a free-standing (010) slab of polar orthorhombic (Pca21) ZrO2 with 6 cation layers (polar axis c, 2×1 cell, bare, doped with 2 Gd for Zr and 1 O vacancy per 54 Å² cell, dopants in the outermost cation layer) was studied in one-shot HSE06 on r²SCAN+rVV10 orbitals and geometries (remark: not checked against measurements), where its solution energy (taking up bixbyite Gd2O3 and giving off monoclinic ZrO2) equals 0.011 eV per Gd.